First-principles data

ordered Sn0.1Si0.4Ge0.5 in #8 (+0.8% [001] uniaxial strain) was studied in DFT-PBEsol, where its a-axis length equals 13.27 angstrom, its lattice parameter b equals 3.999 angstrom, its unit-cell parameter c equals 9.879 angstrom, its density equals 4.332 g/cc, its mean nearest-neighbour distance equals 2.427 angstrom and its shortest Ge–neighbor distance in the first coordination shell equals 2.394 angstrom.

Mo3TaS8 in #187 was studied in optB88-vdW, where its mean density of states in a window of roughly ±0.4 eV centred on E_F equals 0.174 states/eV per atom.

Within HSE06@PBE, PtSr2TeO6 in #87 is found to have a calculated E_g^dir of 0.419 eV.

Cd5Hg2S7 in R3m was studied in DFT-PBEsol, where its m_e* equals 0.05 mₑ.

Within DFT (LDA), cesium calcium hydride in #221 is found to have a volume of 17.8 Å³ per atom.

Within PBE+D3(BJ), CaYNH2 in P-6m2 (on the lattice of CaScNH2) is found to have a calculated energy gap of 0.00 eV.

VInMg2O6 in #9 was studied in SCAN, where its calculated E_g^dir equals 2.417 eV.

A free-standing 2D crystal of indium monoselenide was studied in DFT-PBEsol, where its ionization potential equals 5.43 eV.